When a free-standing 0.99 nm thick (0001) film of Co (space group P63/mmc) (5 atomic layers) is calculated with RPBE on rescaled PBEsol geometries (remark: not checked against measurements), the excess energy with respect to bulk at 0 K is 0.259 eV atom⁻¹ and the effective surface energy γ_eff at 0 K (excess energy per nominal area) is 1.89 J/m2.
When an unsupported nanowire of diameter 0.46 nm with its axis along [110], made of Al (space group Fm-3m, cubic) (3 atoms per unit cell) is calculated with PBEsol on rescaled r2SCAN geometries (remark: not checked against measurements), the excess energy with respect to bulk at 0 K is 1.209 eV atom⁻¹ and the effective surface energy γ_eff at 0 K (excess energy per nominal area) is 1.40 J/m2.
When an unsupported nanowire of diameter 0.58 nm with its axis along [110], made of MoSi2 (space group I4/mmm, tetragonal) (Mo3Si6 per period, 9 atoms in total) is calculated with RPBE on rescaled r2SCAN geometries (remark: not checked against measurements; partly reconstructed from the ideal cut), the excess energy with respect to bulk at 0 K is 1.213 eV atom⁻¹ and the effective surface energy γ_eff at 0 K (excess energy per nominal area) is 2.08 J/m2.
When a freestanding 2.39-nm-thick (0001)-oriented thin film of MoP (space group P-6m2, hexagonal) (atomic layers: 15, termination: Mo on both faces) is calculated with PBEsol on rescaled r2SCAN geometries (remark: not checked against measurements), the per-atom excess energy E_exc vs. bulk (0 K, extra atoms vs. Mo metal) is 0.260 eV atom⁻¹ and the excess energy per unit nominal surface area at 0 K with metallic molybdenum as the reference for surplus atoms is 3.49 J/m2.
When a freestanding 2.18-nm-thick (111)-oriented thin film of NiSi2 (space group Fm-3m, cubic) (21 atomic layers, Si termination top and bottom, bulk-truncated d_12(Si–Ni) = 0.78 Å) is calculated with RPBE on rescaled r2SCAN geometries (remark: not checked against measurements), the excess energy with respect to bulk at 0 K is 0.069 eV atom⁻¹ and the effective surface energy γ_eff at 0 K (excess energy per nominal area) is 0.90 J/m2.
We ran PBEsol on rescaled r2SCAN geometries on a freestanding 0.42-nm-thick (110)-oriented thin film of IrAl (space group Pm-3m, cubic) (2-atomic-layer-thick film) (remark: not checked against measurements) and found that its excess energy with respect to bulk at 0 K is 0.962 eV atom⁻¹ and its effective surface energy γ_eff at 0 K (excess energy per nominal area) is 2.44 J/m2.
We ran PBEsol on rescaled r2SCAN geometries on a free-standing 1.75 nm thick (110) film of Rh (space group Fm-3m) (13 atomic layers) (remark: not checked against measurements) and found that its excess energy with respect to bulk at 0 K is 0.276 eV atom⁻¹ and its effective surface energy γ_eff at 0 K (excess energy per nominal area) is 2.85 J/m2.
When a freestanding 0.47-nm-thick (110)-oriented thin film of Nb (space group Im-3m, cubic) (2-atomic-layer-thick film) is calculated with PBEsol on rescaled r2SCAN geometries (remark: not checked against measurements), the excess energy with respect to bulk at 0 K is 1.110 eV atom⁻¹ and the effective surface energy γ_eff at 0 K (excess energy per nominal area) is 2.33 J/m2.
When a free-standing 1.85 nm thick (0001) film of WC (space group P-6m2) (13 atomic layers, both faces W-terminated) is calculated with RPBE on rescaled r2SCAN geometries (remark: not checked against measurements), the per-atom excess energy E_exc vs. bulk (0 K, extra atoms vs. W metal) is 0.224 eV atom⁻¹ and the excess energy per unit nominal surface area at 0 K with metallic tungsten as the reference for surplus atoms is 3.12 J/m2.
When an unsupported nanowire of diameter 0.57 nm with its axis along [110], made of TiN (space group Fm-3m, cubic) (Ti4N4 per period, 8 atoms in total) is calculated with RPBE on rescaled r2SCAN geometries (remark: not checked against measurements), the excess energy with respect to bulk at 0 K is 0.934 eV atom⁻¹ and the effective surface energy γ_eff at 0 K (excess energy per nominal area) is 2.20 J/m2.
We ran RPBE on rescaled r2SCAN geometries on an unsupported nanowire of diameter 1.18 nm with its axis along [111], made of Mo (space group Im-3m, cubic) (19 atoms per unit cell) (remark: not checked against measurements) and found that its excess energy with respect to bulk at 0 K is 0.940 eV atom⁻¹ and its effective surface energy γ_eff at 0 K (excess energy per nominal area) is 2.80 J/m2.
When a free-standing 0.73 nm thick (110) film of Au (space group Fm-3m) (5 atomic layers) is calculated with PBEsol on rescaled r2SCAN geometries (remark: not checked against measurements), the excess energy with respect to bulk at 0 K is 0.365 eV atom⁻¹ and the effective surface energy γ_eff at 0 K (excess energy per nominal area) is 1.24 J/m2.
When an unsupported nanowire of diameter 0.75 nm with its axis along [111], made of Ta (space group Im-3m, cubic) (7 atoms per unit cell) is calculated with r2SCAN meta-GGA (remark: not checked against measurements; magnetic here, unlike the bulk, perhaps spuriously), the excess energy with respect to bulk at 0 K is 1.661 eV atom⁻¹ and the effective surface energy γ_eff at 0 K (excess energy per nominal area) is 2.76 J/m2.
When a free-standing 0.52 nm thick (100) film of TaAs (space group I41md) (3 atomic layers) is calculated with r2SCAN meta-GGA (remark: not checked against measurements), the excess energy with respect to bulk at 0 K is 1.033 eV atom⁻¹ and the effective surface energy γ_eff at 0 K (excess energy per nominal area) is 2.46 J/m2.
When a free-standing 0.41 nm thick (111) film of CoAl (space group Pm-3m) (5 atomic layers, both faces Al-terminated) is calculated with RPBE on rescaled PBEsol geometries (remark: not checked against measurements), the per-atom excess energy E_exc vs. bulk (0 K, extra atoms vs. Al metal) is 0.626 eV atom⁻¹ and the excess energy per unit nominal surface area at 0 K with metallic aluminum as the reference for surplus atoms is 1.75 J/m2.
When a freestanding 1.23-nm-thick (111)-oriented thin film of CoSi2 (space group Fm-3m, cubic) (12 atomic layers, Si termination top and bottom, bulk-truncated d_12(Si–Co) = 0.77 Å) is calculated with r2SCAN meta-GGA (remark: not checked against measurements), the excess energy with respect to bulk at 0 K is 0.215 eV atom⁻¹ and the effective surface energy γ_eff at 0 K (excess energy per nominal area) is 1.69 J/m2.
When an unsupported nanowire of diameter 0.48 nm with its axis along [111], made of Cu (space group Fm-3m, cubic) (10 atoms per unit cell) is calculated with PBEsol on rescaled r2SCAN geometries (remark: not checked against measurements; partly reconstructed from the ideal cut), the excess energy with respect to bulk at 0 K is 1.168 eV atom⁻¹ and the effective surface energy γ_eff at 0 K (excess energy per nominal area) is 2.00 J/m2.
When a freestanding 0.84-nm-thick (100)-oriented thin film of PtSi (space group Pnma, orthorhombic) (12 atomic layers, Si termination top and bottom, bulk-truncated d_12(Si–Pt) = 0.96 Å) is calculated with r2SCAN meta-GGA (remark: not checked against measurements), the excess energy with respect to bulk at 0 K is 0.361 eV atom⁻¹ and the effective surface energy γ_eff at 0 K (excess energy per nominal area) is 1.61 J/m2.
We ran r2SCAN meta-GGA on an unsupported nanowire of diameter 0.49 nm with its axis along [100], made of TaP (space group I4_1md, tetragonal) (Ta2P2 per period, 4 atoms in total) (remark: not checked against measurements) and found that its excess energy with respect to bulk at 0 K is 1.881 eV atom⁻¹ and its effective surface energy γ_eff at 0 K (excess energy per nominal area) is 2.35 J/m2.
We ran r2SCAN meta-GGA on a freestanding 1.71-nm-thick (0001)-oriented thin film of Ru (space group P6_3/mmc, hexagonal) (8-atomic-layer-thick film) (remark: not checked against measurements) and found that its excess energy with respect to bulk at 0 K is 0.281 eV atom⁻¹ and its effective surface energy γ_eff at 0 K (excess energy per nominal area) is 2.84 J/m2.
We ran PBEsol on rescaled r2SCAN geometries on an unsupported nanowire of diameter 0.65 nm with its axis along [2-1-10], made of VSi2 (space group P6_222, hexagonal) (V4Si8 per period, 12 atoms in total) (remark: not checked against measurements; partly reconstructed from the ideal cut) and found that its excess energy with respect to bulk at 0 K is 1.155 eV atom⁻¹ and its effective surface energy γ_eff at 0 K (excess energy per nominal area) is 2.41 J/m2.
We ran PBEsol on rescaled r2SCAN geometries on a freestanding 1.24-nm-thick (110)-oriented thin film of CoSi (space group P2_13, cubic) (24-atomic-layer slab, Si-terminated on both sides, each cut 0.58 Å above the next Co/Si layer) (remark: not checked against measurements) and found that its excess energy with respect to bulk at 0 K is 0.254 eV atom⁻¹ and its effective surface energy γ_eff at 0 K (excess energy per nominal area) is 2.40 J/m2.
We ran RPBE on rescaled r2SCAN geometries on an unsupported nanowire of diameter 1.04 nm with its axis along [111], made of RhSi (space group P2_13, cubic) (Rh27Si27 per period, 54 atoms in total) (remark: not checked against measurements; partly reconstructed from the ideal cut) and found that its excess energy with respect to bulk at 0 K is 0.522 eV atom⁻¹ and its effective surface energy γ_eff at 0 K (excess energy per nominal area) is 1.66 J/m2.
We ran r2SCAN meta-GGA on a freestanding 0.75-nm-thick (001)-oriented thin film of TiSi (space group Pnma, orthorhombic) (12 layers of atoms, each face ending in silicon and titanium, cut 1.13 Å above the Si/Ti layer beneath) (remark: not checked against measurements) and found that its excess energy with respect to bulk at 0 K is 0.487 eV atom⁻¹ and its effective surface energy γ_eff at 0 K (excess energy per nominal area) is 1.98 J/m2.